Simulation summary

compound; space group; theory; remark; E_f [eV per atom]; measured
tetragonal MnCoCu2Te4; P-42m; PET-OMat-S (machine-learned potential); -; -0.1; -
orthorhombic CoNiFe6; Cmmm; HSE; doubtful: it includes the strain energy of another functional's geometry; 0.0; -
TaNbW2; Fm-3m; WC; -; -0.1; -
trigonal KMoOsO6; P-31m; r²SCAN; -; -1.7; -
hexagonal Zr3S; P6322; GGA-PBEsol; -; -0.8; -
trigonal InAlWO6; P-31c; GGA-PBEsol; -; -2.3; -
Hf2MoCd; P4/mmm; OFR2; -; -0.1; -
trigonal Ga2AlN2P; P3m1; PET-MAD-S 1.6 (machine-learned potential); -; -0.6; -
orthorhombic Sc4PdPtAl2; Pmm2; PET-OMat-S (machine-learned potential); -; -0.7; -
tetragonal Pb2MgSeTe2; I4/mmm; HSE; doubtful: it includes the strain energy of another functional's geometry; -0.6; -
monoclinic K6Na6BiSb3; Cm; GGA-PBEsol; -; -0.4; -
triclinic C10H2F4O2S; P-1; PBEsol+D3(BJ); -; -0.4; -
ZrPd4Au4; I4/mmm; GGA-PBEsol; -; -0.4; -
orthorhombic Hf3TiC3N; Amm2; DFT-LDA; doubtful: it includes the strain energy of another functional's geometry; -1.3; -
TiMoN2; P4/mmm; RPA@PBEsol; doubtful: it includes the strain energy of another functional's geometry; -0.9; -
cubic SrNbS3; Pm-3m; HSE; doubtful: it includes the strain energy of another functional's geometry; -1.4; -
rhombohedral Ca4LiSn2; R-3m; r²SCAN; -; -0.6; -
orthorhombic C16H8O3; P212121; vdW-DF-cx; doubtful: it includes the strain energy of another functional's geometry; 0.0; -
tetragonal RuPtAl2; P4/mmm; HSE; doubtful: it includes the strain energy of another functional's geometry; -1.2; -
monoclinic C8H4Br2O2; C2/c; SevenNet-0+D3(BJ) (machine-learned potential); -; -0.1; -
PdCo2Si4; R-3m; GGA-PBEsol; -; -0.5; -
trigonal Ca3Au2Zn2Sb4; P-3m1; DFT-LDA; doubtful: it includes the strain energy of another functional's geometry; -0.6; -
HgCl2; Pnma; rVV10; doubtful: it includes the strain energy of another functional's geometry; -0.7; formation enthalpy = -224 kJ/mol (298 K)
hexagonal Ni7Sb; P-6m2; SevenNet-0 (machine-learned potential); -; 0.0; -